Computed values

r2SCAN+rVV10 predicts that thiophene adsorbed on Ru(0001), with a full layer of H in fcc hollows (coverage 0.99 per nm², intact) (remark: not checked against measurements) has an electronic adsorption energy ΔE_ads, exothermic negative of -0.54 eV.